First-principles data

Task: estimate the DFT (r2SCAN) result for Pb3SeTe2 (010) (C2/c) (20.2 Å film).
Answer: IP 4.8 eV

Q: What does HISS+SOC give for a sheet of RhSbSe4 (C2/m) (3 layers)?
A: The IP is 6.3 eV.

Q: What does HISS give for CsLaTe2 (11-20) (R3m) (7.0 Å film)?
A: The IP is 4.5 eV.

Q: What does hybrid DFT (HSE06) give for GaAlTe3 (010) (Cc) (6.3 Å film)?
A: The IP is 5.6 eV.

Task: estimate the DFT (PBEsol) result for Pb3S2Br2 (001) (C2/m) (7.6 Å film).
Answer: IP 5.4 eV

Task: estimate the rVV10 result for a sheet of TeAsI (P21/m) (3 layers).
Answer: IP 5.6 eV

Task: estimate the hybrid DFT (HSE06) result for the (010) surface of InAl2NAs2 (Cm) (7.5 Å film).
Answer: IP 5.4 eV

Q: What does HISS+SOC give for Tl4InBr5 (110) (I4/m) (7.3 Å film)?
A: The IP is 5.7 eV.